{"formula": "Sr6Sc2Al4O15", "sg": "C2", "case": "at 300 K", "xc": "r²SCAN", "median free path of the heat carriers [nm]": 27, "median vg of heat-carrying phonons [km/s]": 3.3, "median heat-carrier lifetime [ps]": 6.3}
{"formula": "RbLaF4", "sg": "Pnma", "xc": "r²SCAN", "rms vibrational amplitude of rubidium along a single axis at T = 298 K [Å]": 0.120, "rms vibrational amplitude of lanthanum along a single axis at T = 298 K [Å]": 0.081, "rms vibrational amplitude of fluorine along a single axis at T = 298 K [Å]": 0.112}
{"formula": "CaB2C2", "sg": "I4/mcm", "xc": "r²SCAN", "clamped-ion dielectric permittivity ε(∞)": 12.2, "ionic part of the relative permittivity": 6.57, "RI": 3.50, "double refraction": 0.865, "sub-gap reflectivity R": 0.308, "optical polarizability [Å³ per formula unit]": 9.95}
{"formula": "RhAsTe", "sg": "P213", "xc": "r²SCAN", "rms vibrational amplitude of rhodium along a single axis at T = 0 K [Å]": 0.032, "rms vibrational amplitude of arsenic along a single axis at T = 0 K [Å]": 0.036, "rms vibrational amplitude of tellurium along a single axis at T = 0 K [Å]": 0.031}